* RhAl2 (P4/mmm): revPBE volume per atom 17 Å³ per atom